First-principles data

We ran r2SCAN+U+rVV10 on monoclinic Cl6CuFeTl2 in P2_1/c and found that its mean atomic volume is 23 Å^3/atom.

When orthorhombic Li5Mn6N6 in Pmm2 is calculated with r2SCAN, the mean atomic volume is 11 Å^3/atom.